Calculated properties

With r²SCAN+U, we obtain for CaNp(PO4)2 (C2, monoclinic) a computed least direct gap of 2.12 eV and a computed band gap with spin-orbit coupling of 2.13 eV.

With hybrid DFT (HSE06), we obtain for K2Am2Ti3O10 (Fmm2) a computed least direct gap of 2.77 eV.

Calculations on Na2NpHfN4 (P2/m, monoclinic) with DFT (r2SCAN) yield a computed least direct gap of 1.28 eV and a computed band gap with spin-orbit coupling of 0.88 eV.

With hybrid DFT (HSE06), we obtain for RbTcF6 (R-3m, rhombohedral) a computed least direct gap of 2.00 eV.

With GW (G0W0@r²SCAN), we obtain for ZnMoO4 (P2/c) a computed least direct gap of 3.65 eV, a quasiparticle weight at valence top of 0.74, a quasiparticle weight at conduction bottom of 0.77, a computed band gap with spin-orbit coupling of 3.65 eV and a computed least direct gap with spin-orbit coupling of 3.65 eV. Measurements on it find a band gap of 3.22 eV (wolframite).

Calculations on Li3PuCl7 (Cm, monoclinic) with r²SCAN+rVV10 yield a computed least direct gap of 1.07 eV and a computed band gap with spin-orbit coupling of 0.99 eV.

Calculations on MgO (P42/mnm) with hybrid DFT (HSE06) yield a computed least direct gap of 5.12 eV and a computed band gap with spin-orbit coupling of 5.12 eV. When MgO (Fm-3m) is measured, the band gap is 7.6 eV.

Calculations on strontium lutetium oxide (SrLu2O4) (Fd-3m, cubic) with hybrid DFT (HSE06) yield a computed least direct gap of 5.18 eV, a computed band gap with spin-orbit coupling of 4.89 eV and a computed least direct gap with spin-orbit coupling of 5.15 eV.

With GW (G0W0@r²SCAN), we obtain for AlF3 (Pm-3m) a computed least direct gap of 14.24 eV, a quasiparticle weight at valence top of 0.85 and a quasiparticle weight at conduction bottom of 0.91. In experiments on AlF3 (R-3c), the band gap is 11.0 eV (approximate value).

Calculations on CeZnN2 (R-3m, rhombohedral) with hybrid DFT (HSE06) yield a computed least direct gap of 2.79 eV and a computed band gap with spin-orbit coupling of 2.42 eV.

With r²SCAN+rVV10, we obtain for CsGdBeTe3 (Cmcm, orthorhombic) a computed least direct gap of 1.78 eV and a computed band gap with spin-orbit coupling of 1.48 eV.

With hybrid DFT (HSE06), we obtain for CaSiF6·2H2O (P2_1/c, monoclinic) a computed least direct gap of 8.98 eV and a computed band gap with spin-orbit coupling of 8.95 eV.

With DFT (r2SCAN), we obtain for MgH4C4O6 (C2/c, monoclinic) a computed least direct gap of 4.75 eV.

With hybrid DFT (HSE06), we obtain for LaHBrCl (R3m) a computed least direct gap of 5.23 eV and a computed band gap with spin-orbit coupling of 5.14 eV.

Calculations on C8H5NO3 (P2_1/c, monoclinic) with hybrid DFT (HSE06) yield a computed least direct gap of 2.82 eV and a computed band gap with spin-orbit coupling of 2.80 eV.

Calculations on Rb2Tl3PuO6 (C2/m, monoclinic) with hybrid DFT (HSE06) yield a computed least direct gap of 2.09 eV.